| crystal | symmetry | case | functional | remark | strain normal to the (001) plane [%] |
|---|---|---|---|---|---|
| Fe3Co2Ni | P4/mmm | -1.5% biaxial strain in the (001) plane | DFT-PBE | - | 2.448 |
| tetragonal CuZn2ScSe4 | I-42m | -2% biaxial strain in the (001) plane | DFT-PBE | doubtful | 2.626 |
| tetragonal Ba2TiSnO6 | P4/mmm | +1.5% biaxial strain in the (001) plane | DFT-PBE | - | -1.000 |
| tetragonal CuO | P4_2/mmc | -2.25% biaxial strain in the (001) plane | DFT-PBE | - | 1.765 |
| tetragonal KLiTe | P4/nmm | +1% biaxial strain in the (001) plane | DFT-PBE | - | -0.887 |
| tetragonal Pb2ZrTiO6 | P4mm | -0.5% biaxial strain in the (001) plane | DFT (LDA) | - | 0.707 |
| tetragonal W2Si3C5 | I-4m2 | -3% biaxial strain in the (001) plane | DFT-r2SCAN | - | 2.757 |
| tetragonal La3Ti2N3O4 | I-4m2 | -1.5% biaxial strain in the (001) plane | DFT-PBEsol | - | 1.433 |
| Cd2ZnSe3 | I-4m2 | +3% biaxial strain in the (001) plane | DFT-r2SCAN | - | -4.149 |
| tetragonal Fe2Co3Pt3 | P-4m2 | -0.8% biaxial strain in the (001) plane | DFT-PBE | - | 0.901 |
| RuPt4 | I4/mmm | -1.5% biaxial strain in the (001) plane | DFT-PBE | - | 1.699 |
| tetragonal SrLaCuO4 | I4mm | -1.5% biaxial strain in the (001) plane | DFT-r2SCAN | - | 1.643 |
| Sc2AsPO8 | I-4m2 | -0.75% biaxial strain in the (001) plane | DFT-r2SCAN | - | 0.468 |
| tetragonal IrRhAl2 | P4/mmm | -1% biaxial strain in the (001) plane | DFT-r2SCAN | - | 1.041 |
| Ge5SiN8 | I-4 | +1.5% biaxial strain in the (001) plane | DFT-PBE | - | -1.601 |
| HfZrO4 | P-4m2 | +0.8% biaxial strain in the (001) plane | DFT-PBEsol | - | -0.321 |